Computed values

Task: estimate the DFT (r2SCAN) result for NaSbSeS (#10).
Answer: average volume per atom 24.3 Å^3/atom

Q: What does DFT-PBEsol give for Ca3Cu4Si2 (#12)?
A: The average volume per atom is 19.0 Å^3/atom.

Q: What does PET-MAD-S 1.6 (machine-learned potential) give for Hg2SnGeAs4 (Fmm2)?
A: The average volume per atom is 27.0 Å^3/atom.

Task: estimate the r2SCAN+D3(BJ) result for GaTaO4 (#60).
Answer: average volume per atom 10.5 Å^3/atom